We ran r2SCAN+rVV10 on amorphous magnesium silicon boron aluminum oxynitride (Mg0.35Si0.3B0.27Al0.08O1.073N0.268) (remark: a learned potential made the glass) and found that its vL is 6.83 km/s and its vT is 3.76 km/s.

We ran r2SCAN with HSE06's shift on a-S0.81Te0.14Ge0.05 (remark: a learned potential made the glass; this method failed a lab check: Tauc gap, between like materials) and found that its calculated Tauc optical gap is 1.369 eV.

We ran r2SCAN on Mo0.52W0.33B0.15 metallic glass (remark: a learned potential made the glass) and found that its harmonic vibrational heat capacity per unit mass at 100 K is 0.127 J/g·K, its harmonic vibrational heat capacity per unit mass at 150 K is 0.161 J/g·K, its harmonic vibrational heat capacity per unit mass at 200 K is 0.180 J/g·K, its harmonic vibrational heat capacity per unit mass at 250 K is 0.191 J/g·K, its harmonic vibrational heat capacity per unit mass at 300 K is 0.199 J/g·K and its harmonic vibrational heat capacity per unit mass at 400 K is 0.207 J/g·K.

We ran r2SCAN+rVV10 on a-HfTiOx (Hf:Ti = 73:27) (remark: a learned potential made the glass; this method failed its lab check; its conductivities tend to be low) and found that its thermal conductivity at 600 K from Allen-Feldman theory is 1.07 W/(m K).

When Si on O's site in amorphous Y2O3 is calculated with HSE06 (remark: this method failed its lab check; a learned potential made the glass), the SD of the (+2/+1) level above EV over sites is 0.43 eV, the SD of the (+1/0) level above EV over sites is 0.31 eV, the SD of the (0/-1) level above EV over sites is 0.34 eV, the SD of the (-1/-2) level above EV over sites is 0.55 eV, the SD of the (+2/0) level above EV over sites is 0.27 eV and the SD of the (0/-2) level above EV over sites is 0.35 eV.

When a-Hf-Zr-O (cation ratio Hf:Zr = 59:41) is calculated with r2SCAN+rVV10 (remark: a learned potential made the glass; this method failed its lab check; its conductivities tend to be low), the thermal conductivity at 600 K from Allen-Feldman theory is 1.06 W/(m K).

When a-Ta0.5Al0.31Zr0.19Ox is calculated with r2SCAN with HSE06's shift (remark: a learned potential made the glass), the calculated Tauc optical gap is 4.817 eV and the n(633 nm) is 2.024.

We ran r2SCAN+rVV10 on a-Ge0.49Te0.32Se0.19 (remark: a learned potential made the glass; this method failed its lab check; its conductivities tend to be low) and found that its thermal conductivity at 100 K from Allen-Feldman theory is 0.163 W/(m K), its thermal conductivity at 150 K from Allen-Feldman theory is 0.172 W/(m K), its thermal conductivity at 200 K from Allen-Feldman theory is 0.176 W/(m K), its thermal conductivity at 250 K from Allen-Feldman theory is 0.178 W/(m K), its thermal conductivity at 400 K from Allen-Feldman theory is 0.180 W/(m K) and its thermal conductivity at 500 K from Allen-Feldman theory is 0.180 W/(m K).

When Ta_Si in amorphous silicon-nitrogen-oxygen (40 at.% Si, 40 at.% N and 20 at.% O) (average over sites) is calculated with r2SCAN (remark: the same calculation in HSE06 failed its lab check in oxides; a learned potential made the glass), the (+/0) CTL above the VBM is 1.87 eV, the (0/-) CTL above the VBM is 2.51 eV and the (+/-) CTL above the VBM is 2.19 eV.

We ran r2SCAN+rVV10 on amorphous Ge25Si25Te50 (remark: a learned potential made the glass) and found that its harmonic vibrational heat capacity per unit mass at 500 K is 0.273 J/g·K and its harmonic vibrational heat capacity per unit mass at 600 K is 0.275 J/g·K.

We ran r2SCAN+rVV10 on amorphous Zr42Te58 oxide (remark: a learned potential made the glass) and found that its harmonic vibrational heat capacity per unit mass at 100 K is 0.182 J/g·K, its harmonic vibrational heat capacity per unit mass at 150 K is 0.262 J/g·K, its harmonic vibrational heat capacity per unit mass at 200 K is 0.323 J/g·K, its harmonic vibrational heat capacity per unit mass at 250 K is 0.367 J/g·K, its harmonic vibrational heat capacity per unit mass at 300 K is 0.400 J/g·K and its harmonic vibrational heat capacity per unit mass at 400 K is 0.442 J/g·K.

When a-Si0.6Y0.29Al0.11Ox is calculated with r2SCAN with HSE06's shift (remark: a learned potential made the glass), the calculated Tauc optical gap is 6.415 eV and the n(633 nm) is 1.676.

We ran r2SCAN+rVV10 on a-In-Ga-O (cation ratio In:Ga = 76:24) (remark: a learned potential made the glass) and found that its dens. is 6.542 g/cm³, its Young's modulus is 107.820 GPa, its mean cation coordination number is 5.417, its avg. bond length is 2.111 Å and its formation energy per atom (E_form) is -1.824 eV/atom.

When a-Si0.58Nb0.3Zr0.07Ti0.05Ox is calculated with r2SCAN+rVV10 (remark: a learned potential made the glass), the electronic contribution to the dielectric constant is 3.07 and the zero-frequency dielectric constant is 8.25.

When amorphous hafnium zirconium aluminum oxynitride (Hf0.46Zr0.36Al0.18O1.56N0.233) is calculated with r2SCAN (remark: a learned potential made the glass), the zero-frequency dielectric constant is 20.673.

When a-TiZrOx (Ti:Zr = 70:30) is calculated with r2SCAN+rVV10 (remark: a learned potential made the glass), the dens. is 4.470 g/cm³, the Young's modulus is 136.626 GPa, the mean cation coordination number is 6.120, the avg. bond length is 2.018 Å and the formation energy per atom (E_form) is -3.410 eV/atom.